Computed values

| compound | system | method | remark | result |
|---|---|---|---|---|
| free-standing (111) slab of polar orthorhombic (Pca21) HfO2 with 5 cation layers | polar axis along c, 2 H2O adsorbed on each surface and 1 H⁺ transferred from the positive to the negative surface per 45 Å² cell | r2SCAN on r2SCAN+rVV10 geometries | not checked against measurements | surface energy per unit area (mean of both faces, relative to the crystal and free H2O at 0 K) 0.4 J/m2; excess energy over the bulk monoclinic (P21/c) polymorph and free H2O molecules at 0 K 160.0 meV per cation; energy of the uncleaved crystal above the bulk monoclinic phase (space group P21/c) 61.7 meV per cation; energy change per cell on H2O uptake, relative to the bare film (negative if favourable) -6.453 eV |
| a free-standing (110) film of 8 cation layers cut from tetragonal (P42/nmc) Hf0.5Zr0.5O2 | indexed on a 3.6 × 3.6 × 5.2 Å cell, Hf and Zr in alternate planes, in-plane lattice relaxed, with areas as cut, bare | LDA on r2SCAN+rVV10 geometries | not checked against measurements | surface energy per unit area (mean of both faces) 1.9 J/m2; energy above the bulk monoclinic (P21/c) polymorph 473.7 meV per cation; energy of the uncleaved crystal above the bulk monoclinic phase (space group P21/c) 84.7 meV per cation; absolute vacuum-level difference between the two surfaces 0.01 eV |
| a free-standing (100) film of 6 cation layers cut from monoclinic (P21/c) ZrO2 | 1×2 cell, bare | PBEsol on r2SCAN+rVV10 geometries | not checked against measurements | surface energy per unit area (mean of both faces) 1.6 J/m2; energy above the bulk monoclinic (P21/c) polymorph 460.0 meV per cation; absolute vacuum-level difference between the two surfaces 0.00 eV |
| WSi2 | (2 1 -1) surface, C11b structure, unreconstructed, vicinal to (110), lowest-energy edge termination in PBEsol at midway chemical potentials, whose least coordinated atom is Si with 5 neighbours, stoichiometric | PBEsol | not checked against measurements | surface energy per unit area 2.6 J/m2 |